orthorhombic Co6Ge2B(010) surface (space group Amm2, #38), top layer Co, then Ge by DFT-r2SCAN => site-projected magnetic moment of the outermost Co atoms 1.82 μ_B
triclinic Ba2P2TeO9 (space group P-1, #2), native O interstitial (O_i), at the allowed chemical potentials that minimize its formation energy by r2SCAN with HSE06 band edges (remark: further charges may be stable) => defect formation energy E^f for a mid-gap Fermi level 1.06 eV